| Compound | Case | Functional | Remark | Result |
|---|---|---|---|---|
| amorphous InGaZnO₄ quenched at 270 K/ps | Ga atom (bonded to 5 O; 3.77 Å from the defect) at an O vacancy holding two H (charge +2; as one H on metal and a hydroxyl; the missing O was bonded to 3 Zn; nearest metals Zn at 1.8 Å, Zn at 2.2 Å, Zn at 2.5 Å, Zn at 3.2 Å and In at 3.7 Å) | HSE06 on r2SCAN geometries | such values missed their lab check; a learned potential made the glass | quadrupole coupling C_Q of ⁷¹Ga -28.3 MHz |
| amorphous GaZnO_x (Ga/Zn = 1/1) | Ga atom (with a share of the trapped electrons; neighbours O at 1.84, 1.85 and 1.98 Å; nearest metal Ga at 2.51 Å; 1.45 Å from the defect) at an O vacancy (charge 0; the missing O was bonded to 2 Ga and 2 Zn; nearest metals Ga at 1.4 Å, Ga at 1.6 Å, Zn at 2.3 Å, Zn at 2.8 Å and Zn at 2.9 Å) | LAK on r2SCAN geometries | such values missed their lab check; a learned potential made the glass | quadrupole coupling C_Q of ⁷¹Ga 20.1 MHz; field-gradient asymmetry η 0.62 |
| amorphous phase of In-Ga-Zn-O with 1:3:6 cation stoichiometry | Ga atom (bonded to 4 O; 3.97 Å from the defect) at interstitial H (charge -1; as H on metal; nearest metals Zn at 1.6 Å, Zn at 1.7 Å, Ga at 2.3 Å, Zn at 2.8 Å and In at 3.1 Å) | HSE06 on r2SCAN geometries | such values missed their lab check; a learned potential made the glass; usually not the lowest form at this charge | quadrupole coupling C_Q of ⁷¹Ga -18.6 MHz |
| amorphous phase of In-Ga-Zn-O with 3:2:1 cation stoichiometry | Ga atom (bonded to 4 O at 1.81 to 1.94 Å), melt-quench model no. 2, without defects | DFT (r2SCAN) | such values missed their lab check; a learned potential made the glass | quadrupole coupling C_Q of ⁷¹Ga 26.6 MHz; field-gradient asymmetry η 0.53 |
| a-Ga₂O₃ | Ga atom (bonded to 5 O; 3.90 Å from the defect) at an O vacancy holding one H (charge -1; as H on metal; the missing O was bonded to 3 Ga; nearest metals Ga at 1.7 Å, Ga at 1.8 Å, Ga at 2.5 Å, Ga at 3.0 Å and Ga at 3.7 Å) | LAK on r2SCAN geometries | such values missed their lab check; a learned potential made the glass; metals trap two of the electrons, and in HSE06 such forms are almost never as stable as charge +1 | quadrupole coupling C_Q of ⁷¹Ga -11.3 MHz |
| amorphous phase of In-Ga-Zn-O with 2:3:1 cation stoichiometry | Ga atom (bonded to 4 O; 3.99 Å from the defect) at an O vacancy holding one H (charge +1; as H on metal; the missing O was bonded to 2 In, 1 Ga and 1 Zn; nearest metals Ga at 1.8 Å, In at 2.1 Å, Zn at 2.5 Å, In at 2.5 Å and In at 3.6 Å) | HSE06 on r2SCAN geometries | such values missed their lab check; a learned potential made the glass | quadrupole coupling C_Q of ⁷¹Ga -20.8 MHz |
| amorphous Ga-Zn oxide (Ga:Zn = 2:1) | Ga atom (bonded to 4 O at 1.81 to 1.89 Å), defect-free, quenched sample 1 | DFT (r2SCAN) | such values missed their lab check; a learned potential made the glass | quadrupole coupling C_Q of ⁷¹Ga 17.2 MHz; field-gradient asymmetry η 0.33 |
| amorphous phase of In-Ga-Zn-O with 1:2:1 cation stoichiometry | Ga atom (bonded to 4 O; 3.96 Å from the defect) at an O vacancy holding one H (charge +1; as H on metal; the missing O was bonded to 1 Ga and 3 Zn; nearest metals Zn at 1.7 Å, Zn at 1.9 Å, Zn at 2.1 Å, Ga at 2.7 Å and In at 3.5 Å) | HSE06 on r2SCAN geometries | such values missed their lab check; a learned potential made the glass | quadrupole coupling C_Q of ⁷¹Ga 13.4 MHz |